TbCu2Ge2 (#139)
functional: r2SCAN
5d-projected local density of states at the Fermi level per eV per terbium atom: 0.38
3d-projected local density of states at the Fermi level per eV per copper atom: 0.084
4s-projected local density of states at the Fermi level per eV per germanium atom: 0.018
4p-projected local density of states at the Fermi level per eV per germanium atom: 0.23

BaCu2Al9 (I41/amd)
functional: r2SCAN
5d-projected local density of states at the Fermi level per eV per barium atom: 0.44
3d-projected local density of states at the Fermi level per eV per copper atom: 0.095
3p-projected local density of states at the Fermi level per eV per aluminum atom: 0.24